DFT results

[MS1] TaPt12Al3 in P4/mmm, neutral Pt-on-Al antisite (site 2 of 2), 32-atom cell, from the pure elements (remark: doubtful: it includes the strain energy of another functional's geometry): E_f = 3.4 eV
[GGA-PBEsol] InCrGaF6 in C2, neutral missing fluorine atom (v_F) (site 3 of 3), 27-atom simulation cell, with respect to the elemental phases: E_f = 4.0 eV
[PET-OMat-S (machine-learned potential)] Tl3CoCl5 in I4/mcm, neutral missing chlorine atom (v_Cl) (4-fold site), 36-atom simulation cell, with respect to the elemental phases: E_f = 1.7 eV
[r²SCAN] Sc3PtGa5 in P-62m, neutral Sc vacancy, 27-atom cell, from the pure elements: E_f = 3.4 eV
[PET-OMat-S+D3(BJ) (machine-learned potential)] hexagonal lithium antimonide in P63/mmc, neutral missing lithium atom (v_Li) (11-fold site), biaxially strained by +2.4% in the (0001) plane, supercell of 24 atoms, antimony-rich: E_f = 0.8 eV
[r2SCAN+D3(BJ)-ATM] Sr4CaTe5 in I4/mmm, neutral interstitial tellurium (Te_i), 30-atom simulation cell, with respect to the elemental phases (remark: doubtful: it includes the strain energy of another functional's geometry): E_f = 1.9 eV
[HSE06] Nb3WV2C6 in Pm, neutral Nb vacancy (site 2 of 3), 24-atom cell, from the pure elements (remark: doubtful: it includes the strain energy of another functional's geometry): E_f = 4.5 eV
[r²SCAN] NpAsS in P4/nmm, neutral interstitial hydrogen atom (H_i), 24-atom simulation cell, with respect to the elemental phases (remark: doubtful: it includes the strain energy of another functional's geometry): E_f = 1.3 eV
[BLYP] Ti3PtO in I4/mcm, neutral missing oxygen atom (v_O), 40-atom simulation cell, with respect to the elemental phases (remark: doubtful: it includes the strain energy of another functional's geometry): E_f = 5.5 eV
[HSE06] MoCu3Se4 in P-43m, neutral Se vacancy, 32-atom cell, from the pure elements (remark: doubtful: it includes the strain energy of another functional's geometry): E_f = 2.6 eV
[GGA-PBEsol] Y3TaPt12 in P4/mmm, neutral antisite platinum on the yttrium sublattice (Pt_Y) (site 2 of 2), 32-atom simulation cell, with respect to the elemental phases: E_f = 4.5 eV
[MACE-MPA-0+D3(BJ) (machine-learned potential)] sodium yttrium oxide in C2/c, neutral missing oxygen atom (v_O) (6-fold site), 32-atom simulation cell, with respect to the elemental phases: E_f = 6.5 eV